Computed values

r²SCAN+rVV10 predicts that a shorted capacitor of polar (Pca21) Hf0.5Zr0.5O2 (111) between Ag(111) electrodes (6 cation planes thick, ordered alloy, fcc Ag strained to fit the film, abrupt single-domain model, polarization counted from cubic fluorite, at the interface that the polarization points toward) (remark: not checked against measurements; the electrode is strained by up to 6.6%; an electrode reconstructed) has a number of contacts from film Hf to electrode Ag, normalized by interface area of 6.6 per nm², a d_min(Hf_film–Ag_electrode) of 3.12 angstrom and a mean interfacial bond length between film Hf and electrode Ag of 3.22 angstrom.